| formula | symmetry | case | method | remark | result |
|---|---|---|---|---|---|
| tetragonal Zn2TeS | P-4m2 | - | r2SCAN | - | directionally averaged hole effective mass (harmonic mean) 0.283 m₀ |
| WTaS4 | - | 2D form, biaxial in-plane strain ε = +4.5% | r2SCAN | - | work function 6.10 eV |
| tetragonal InPdLaO4 | I4mm | 8 GPa | MACE-MPA-0 (machine-learned potential) | - | average volume per atom 13.0 Å3/atom |
| orthorhombic Mo2VTaP4 | Pmm2 | - | LAK | doubtful: it includes the strain energy of another functional's geometry | formation enthalpy -0.73 eV atom⁻¹ |